HSE06 run on Y2SiO4Se in Pbcm finished: calculated band-gap energy = 3.58 eV
HSE06 run on ordered Cs0.5Na0.5Sn0.25Si2.75As2.5P0.5 in #1 finished: calculated smallest direct band-gap energy E_g,dir = 1.88 eV